Simulation summary

crystal	symmetry	case	functional	result
cotunnite hafnium(IV) oxide	-	V_{Hf}	DFT-HSE06	transition level ε(4-/2-) measured from the VBM 2.07 eV; transition level ε(4-/2-) measured down from the CBM 2.91 eV
MgO	Fm-3m	Ti on Mg's site next to a vacancy of Mg	DFT-r2SCAN	transition level ε(+/2+) measured from the VBM -0.37 eV; transition level ε(0/+) measured from the VBM -0.02 eV; transition level ε(-/0) measured from the VBM 3.51 eV; transition level ε(2-/-) measured from the VBM 5.15 eV